Simulation summary

## clean Mo(110) surface, reaction MoO2Cl2 → MoO2Cl* + Cl* at a full inhibitor layer of thiophene (bound by thiophene → C4H4S*; 2.6 per nm²), less one molecule per cell,, cell footprint 1.54 nm²
optB88-vdW//r²SCAN+rVV10 results
remark: not checked against measurements
ΔE_rxn (separated reactants → adsorbed products): -4.40 eV

## the reaction Ru(cyclo[C(C(CH3)2)CHCHC(CH3)CHCH])(chd)* → Ru(chd)* + cyclo[C(C(CH3)2)CHCHC(CH3)CHCH]* on Ru(0001), chd: 1,3-cyclohexadiene
optB88-vdW//rev-vdW-DF2 results
remark: this method puts whole depositions too far uphill; a bond is so stretched that an adsorbate may be little more than its pieces
reaction energy at infinite separation of the adsorbed species: -0.98 eV

## adsorbed-state dissociation Al(CH3CH(CH2)CH3)F2* → AlF2* + CH3CH(CH2)CH3* on IrAl(110) terminated by both Al and Ir
r²SCAN+rVV10//rev-vdW-DF2 results
remark: this method puts whole depositions too far uphill
reaction energy at infinite separation of the adsorbed species: -0.25 eV

## the reaction SiCl2OC(CH3)(CHC(CH3)(O))* → acac* + SiCl2* on Ni/Si-terminated NiSi(010) (axes b < a < c), acac: acetylacetonate
r²SCAN+rVV10//rev-vdW-DF2 results
remark: not checked against measurements
reaction energy at infinite separation of the adsorbed species: -0.96 eV